DFT results

- tetragonal W2TaC (I4/mmm): the learned potential PET-MAD, at its own relaxed structure and not DFT's equilibrium volume V0 from a machine-learned potential 13.96 Å3/atom, formation energy calculated with a machine-learned force field (MLFF) -0.234 eV per atom, MLIP-predicted energy above the convex hull of competing phases 107 meV per atom